Computed values

DFT-r2SCAN gives MnAl2Ge (Cmcm) (remark: doubtful: it includes the strain energy of another functional's geometry) a formation energy per atom of -0.07 eV atom⁻¹. rVV10 gives MoS7SeTi2Zr (Cm) a formation energy per atom of -1.24 eV atom⁻¹. DFT (LDA) predicts that Sc5AsSe5 (C2/m) (remark: doubtful: it includes the strain energy of another functional's geometry) has a formation energy per atom of -1.79 eV atom⁻¹. DFT-r2SCAN gives Y8C2Bi3Sb (Amm2) a formation energy per atom of -0.89 eV atom⁻¹. DFT-r2SCAN predicts that CsNaHgF6 (P312) (remark: doubtful: it includes the strain energy of another functional's geometry) has a formation energy per atom of -1.88 eV atom⁻¹. SevenNet-l3i5 (machine-learned potential) predicts that CaRb2Se4Zn2 (C2/m) has a formation energy per atom of -1.19 eV atom⁻¹. DFT-HSE06 predicts that AlGa3InP5 (Cm) has a formation energy per atom of -0.51 eV atom⁻¹. DFT-HSE06 predicts that Au6Cu7Mg (Amm2) (remark: doubtful: it includes the strain energy of another functional's geometry) has a formation energy per atom of -0.09 eV atom⁻¹.